DFT results

At the rev-vdW-DF2 level, LiH3S2 [#12] (remark: doubtful) shows an orientationally averaged effective hole mass (harmonic average) of 1.342 mₑ.

At the GGA-PBEsol level, Hf2MoWO10 [#6] (remark: doubtful) shows an orientationally averaged effective hole mass (harmonic average) of 2.569 mₑ.

At the GGA-PBEsol level, BaTiP2O8 [P-3] shows an orientationally averaged effective hole mass (harmonic average) of 2.712 mₑ and a median ħω of optical transitions of 8.586 eV.

At the HSE06 hybrid DFT level, a nanosheet of CrPS3Te [#12] (2-layer) (remark: doubtful) shows an orientationally averaged effective hole mass (harmonic average) of 1.354 mₑ.

According to GGA-PBEsol, Ag2AlGaS4 [#82] has an orientationally averaged effective hole mass (harmonic average) of 0.525 mₑ, a shear modulus (VRH average) of 21.53 GPa, a modulus of elasticity (Hill average) of 58.85 GPa, a maximum zone-centre vibrational frequency of the computational cell of 425.8 cm-1, an energy of mixing ΔE_mix (reference states: AgGaS2 and AgAlS2, both in space group I-42d) of 1.350 meV/atom and a VRH Poisson's ratio of 0.367.

At the GGA-PBEsol level, Cd2MgZn3S6 [#6] shows an orientationally averaged effective hole mass (harmonic average) of 0.457 mₑ and an energy of mixing ΔE_mix (reference states: CdZn2S3 and CdMg2S3, both in space group R3m) of 4.616 meV/atom.

At the GGA-PBEsol level, Sn3SiSeO7 [#5] shows an orientationally averaged effective hole mass (harmonic average) of 1.468 mₑ.

According to r2SCAN meta-GGA, BaAuBiSe3 [#11] has an orientationally averaged effective hole mass (harmonic average) of 1.260 mₑ.

According to r2SCAN meta-GGA, Ga2Al3AsSb4 [#8] has an orientationally averaged effective hole mass (harmonic average) of 0.155 mₑ.

At the GGA-PBEsol level, Cs2CuMnI5Cl [#42] shows an orientationally averaged effective hole mass (harmonic average) of 0.524 mₑ, a maximum zone-centre vibrational frequency of the computational cell of 331.3 cm-1 and a maximum spin magnetic moment on a single atom of 3.713 μ_B.

According to vdW-DF-C09, Mg2MnCl6 [#12] (remark: doubtful) has an orientationally averaged effective hole mass (harmonic average) of 1.560 mₑ.

At the OFR2 level, KMgSbBr6 [#149] (remark: doubtful) shows an orientationally averaged effective hole mass (harmonic average) of 4.629 mₑ.

At the GGA-PBEsol level, MgSe [#8] shows an orientationally averaged effective hole mass (harmonic average) of 0.554 mₑ.

At the GGA-PBEsol level, NaLi2Lu3Rh3Sb3 [#44] (remark: doubtful) shows an orientationally averaged effective hole mass (harmonic average) of 0.251 mₑ.

According to r2SCAN meta-GGA, BaSrCaPbSe4 [#10] (remark: doubtful) has an orientationally averaged effective hole mass (harmonic average) of 0.528 mₑ.

At the GGA-PBEsol level, Mg6NiO8 [#225] (remark: doubtful) shows an orientationally averaged effective hole mass (harmonic average) of 3.802 mₑ.

According to DFT-LDA, Sr2CdPAs [#36] has an orientationally averaged effective hole mass (harmonic average) of 0.246 mₑ.

According to BEEF-vdW, CuSnBiSe3 [P21/m] has an orientationally averaged effective hole mass (harmonic average) of 0.345 mₑ.

According to DFT-LDA, BaCaScTaO6 [#216] has an orientationally averaged effective hole mass (harmonic average) of 1.230 mₑ and a maximum zone-centre vibrational frequency of the computational cell of 883.4 cm-1.

According to r2SCAN meta-GGA, Mg2Cd2SeTe3 [#6] has an orientationally averaged effective hole mass (harmonic average) of 0.445 mₑ, a shear modulus (VRH average) of 14.03 GPa, a modulus of elasticity (Hill average) of 37.80 GPa, a VRH Poisson's ratio of 0.347, a longitudinal sound velocity v_l (polycrystalline) of 3.581 km/s and a speed of sound (shear waves, polycrystal) of 1.732 km/s.

At the GGA-PBEsol level, BaTeI [#71] shows an orientationally averaged effective hole mass (harmonic average) of 1.247 mₑ.

At the GGA-PBEsol level, MgCdZnS3 [P63mc] shows an orientationally averaged effective hole mass (harmonic average) of 0.490 mₑ, a shear modulus (VRH average) of 21.23 GPa, a modulus of elasticity (Hill average) of 57.34 GPa, an elastic tensor component C11 of 93.66 GPa and an elastic tensor component C12 of 52.18 GPa.

At the r2SCAN meta-GGA level, Mg4La4N4S3O [#8] shows an orientationally averaged effective hole mass (harmonic average) of 1.440 mₑ.

At the vdW-DF2 level, BaHBr2 [#6] (remark: doubtful) shows an orientationally averaged effective hole mass (harmonic average) of 2.874 mₑ.